First-principles data

cubic Cr4GaSe4Te4 (space group F-43m), on the lattice of Mo4GaTe4Se4; PBEsol; computed energy gap: 0.00 eV
VIr2Zn (space group P4/mmm); PBEsol+SOC; computed energy gap: 0.00 eV
tetragonal H4K2Ni (space group I4/mmm), +0.75% shear strain between [001] and [100]; SCAN+rVV10; computed energy gap: 1.63 eV
trigonal F6Na2Pt (space group P-3m1); HSE06@PBE; computed energy gap: 4.52 eV
PdNiAu6 (space group I4/mmm), +1% biaxial strain in the (001) plane; LDA; computed energy gap: 0.00 eV
rhombohedral Ta5Ti2 (space group R-3m); r²SCAN-L; computed energy gap: 0.00 eV
rhombohedral CSi5 (space group R32), -1% biaxial strain in the (0001) plane; vdW-DF-cx; computed energy gap: 0.21 eV
rhombohedral Se6Sn5 (space group R-3m), -1% biaxial strain in the (0001) plane; LDA; computed energy gap: 0.00 eV